{"compound": "CaV5O7", "space_group": "P2_1/c", "method": "r2SCAN+U", "ΔHf [eV/atom]": -2.48}
{"compound": "double perovskite LiLa2IrO6", "method": "r²SCAN", "vibrational free energy at 50 K [meV/atom]": 59, "vibrational free energy at 100 K [meV/atom]": 57, "vibrational free energy at 200 K [meV/atom]": 46, "vibrational free energy at 298 K [meV/atom]": 27, "vibrational free energy at 600 K [meV/atom]": -69, "vibrational free energy at 1000 K [meV/atom]": -252}
{"compound": "TlFeF3", "space_group": "Cmmm", "method": "r2SCAN+U", "remark": "without LO-TO splitting", "highest-frequency Γ mode without LO–TO splitting [cm^-1]": 406}
{"compound": "LaBS3", "space_group": "Pna2_1", "method": "r²SCAN", "max. thickness-shear k² [%]": 3.0, "largest effective e31 of a substrate-clamped film [C m⁻²]": 0.37, "energy harvesting figure of merit in the optimum orientation [GPa]": 1.2}